ilmenite AgSbO₃, electrons as charge carriers; r²SCAN + spin-orbit coupling (remark: The undoped crystal's own electrons and holes change the coefficient by 10 μV/K or more up to 10¹⁸ per cm³ at 600 K and up to 10¹⁹ at 900 K, and the second set's often at heavier doping and lower temperature too. Those values hang on the gap, and on giving electrons and holes the same relaxation time. r2SCAN usually makes a gap too narrow. HSE06 gives these bands a gap of 1.79 eV); Seebeck coefficient at 600 K (doping 1e+18 per cm³) -394 μV/K; Seebeck coefficient at 600 K (doping 1e+19 per cm³) -220 μV/K; Seebeck coefficient at 600 K (doping 1e+20 per cm³) -75 μV/K
GaS₂ [P1̄]; r²SCAN+rVV10 and r²SCAN; mean longitudinal polar phonon 27 meV